Simulation summary

When a neutral hydrogen interstitial defect in hexagonal HfB₂ (24 atoms/cell) is calculated with r2SCAN, the mean density of states in a window of roughly ±0.4 eV centred on E_F is 0.122 states/eV per atom.